First-principles data

MoW3Se12 (space group P4); DFT-PBE (remark: doubtful: it includes the strain energy of another functional's geometry); energy of mixing from WSe3 and MoSe3 in the P4/ncc structure: -0.624 meV/atom